First-principles data

* cadmium telluride (CdTe) (#216), substitutional Al on the Cd site at the Cd-core 30° Shockley partial, Burgers vector 1/6⟨112⟩, line along ⟨110⟩, glide plane (111), core structure: glide set, unreconstructed, one defect per 18.5 Å of line: HSE06 on r2SCAN geometries (remark: the same calculation in r2SCAN missed its lab check in Si; only the best place tried, as it's hardly bound or is repelled; includes the potential of a charged line, which depends on the cell) defect–dislocation binding energy for q = +1, positive for attraction -0.15 eV
* silicon (Si) (#227), Mn interstitial at the 90° Shockley partial dislocation, Burgers vector 1/6⟨112⟩, line along ⟨110⟩, glide plane (111), core structure: glide set, with the single-period reconstruction, one defect per 15.4 Å of line: dielectric-dependent r2SCAN hybrid on r2SCAN geometries (remark: the same calculation in r2SCAN missed its lab check; the clean core has a lower form, which was corrected for) defect–dislocation binding energy for q = +1, positive for attraction 0.49 eV
* silicon carbide (SiC) (#186), interstitial C atom at the Si-type core of the Frank partial of vacancy character, 4H, 1/4[0001] Burgers vector, ⟨11-20⟩ line, (0001) fault, lowest core configuration found, one defect per 12.3 Å of dislocation line: HSE06 on r2SCAN geometries (remark: the same calculation in r2SCAN missed its lab check in Si; may include the metastable core's own relaxation) defect–dislocation binding energy for q = 0, positive for attraction 5.70 eV, defect–dislocation binding energy for q = +2, positive for attraction 5.41 eV, defect–dislocation binding energy for q = -1, positive for attraction 6.28 eV
* gallium arsenide (GaAs) (#216), O_i at the 90° As-core Shockley partial, Burgers vector 1/6⟨112⟩, line along ⟨110⟩, glide plane (111), core structure: glide set, with the double-period reconstruction, one defect per 16.0 Å of line: HSE06 on r2SCAN geometries (remark: the same calculation in r2SCAN missed its lab check in Si) defect–dislocation binding energy for q = 0, positive for attraction 1.05 eV, defect–dislocation binding energy for q = -2, positive for attraction 2.07 eV
* GaSb (F-43m), Si on Ga's site at the Sb core of the 90° Shockley partial, Burgers vector 1/6⟨112⟩, line along ⟨110⟩, glide plane (111), core structure: glide set, with the double-period reconstruction, one defect per 17.3 Å of line: HSE06 on r2SCAN geometries (remark: the same calculation in r2SCAN missed its lab check in Si; the core shifts or is rebuilt, so it depends on the defects' spacing; includes the potential of a charged line, which depends on the cell; an electronic state is unsure) defect–dislocation binding energy at EF = EV + 0.1 eV, positive for attraction 0.04 eV, defect–dislocation binding energy at EF = EV + 0.58 eV, positive for attraction 1.04 eV
* indium phosphide (InP) (#216), vacant In site at the P-core 30° Shockley partial dislocation, Burgers vector 1/6⟨112⟩, line along ⟨110⟩, glide plane (111), core structure: glide set, with its core atoms paired along the line, one defect per 16.7 Å of line: r²SCAN (remark: this method missed its lab check in Si; a neighbour fills the vacancy at the core or in the bulk) defect–dislocation binding energy for q = 0, positive for attraction 1.20 eV
* aluminum antimonide (AlSb) (#216), substitutional Te on the Sb site at the Sb-core 90° Shockley partial, Burgers vector 1/6⟨112⟩, line along ⟨110⟩, glide plane (111), core structure: glide set, with the double-period reconstruction, one defect per 17.5 Å of line: HSE06 on r2SCAN geometries (remark: the same calculation in r2SCAN missed its lab check in Si; the core shifts or is rebuilt, so it depends on the defects' spacing; includes the potential of a charged line, which depends on the cell) dislocation binding energy with the Fermi level at the middle of the band gap, positive if attractive, defect charge +1 in the bulk and -2 at the dislocation core 0.85 eV, defect–dislocation binding energy for q = +1, positive for attraction -0.11 eV
* titanium (Ti) (#194), Ti-site Ta at an ⟨a⟩ edge dislocation of the prismatic slip system, b = 1/3⟨11-20⟩, ξ ∥ [0001], gliding on (1-100), periodic images of the defect 9.2 Å apart along the line: GGA-PBEsol (remark: the same calculation in r2SCAN missed its lab check in other metals) binding energy to the dislocation (positive = attractive) 0.20 eV
* niobium (Nb) (#229), interstitial oxygen atom at the 1/2⟨111⟩ screw dislocation, b = 1/2⟨111⟩, line direction ⟨111⟩, defect spacing of 8.5 Å along the line: GGA-PBEsol (remark: the same calculation in r2SCAN missed its lab check in other metals) binding energy to the dislocation (positive = attractive) 0.11 eV